1. FeCo$_{2}$Ni (I$\bar{4}$m2): RPA@PBEsol (remark: doubtful: it includes the strain energy of another functional's geometry) enthalpy of formation -0.03 eV atom⁻¹
2. LiCdBN$_{2}$ (I$\bar{4}$m2): r2SCAN+rVV10 enthalpy of formation -0.56 eV atom⁻¹
3. TlNbO$_{4}$ (P2/c): revTPSS (remark: doubtful: it includes the strain energy of another functional's geometry) enthalpy of formation -1.69 eV atom⁻¹
4. RbTlLi$_{2}$Cd$_{2}$Te$_{4}$ (C222): DFT (PBEsol) enthalpy of formation -0.68 eV atom⁻¹
5. Sc$_{4}$NO$_{3}$ (Pm$\bar{3}$m): vdW-DF-C09 enthalpy of formation -3.16 eV atom⁻¹
6. Ti$_{6}$NiPt (Pm$\bar{3}$): r2SCAN meta-GGA enthalpy of formation -0.43 eV atom⁻¹
7. CuAgAl$_{2}$Te$_{4}$ (Aem2): vdW-DF3-opt1 (remark: doubtful: it includes the strain energy of another functional's geometry) enthalpy of formation -0.26 eV atom⁻¹
8. C$_{2}$H$_{5}$F$_{6}$N$_{2}$As (P2$_{1}$/c): PET-MAD-S 1.6+D3(BJ) (machine-learned potential) enthalpy of formation -1.20 eV atom⁻¹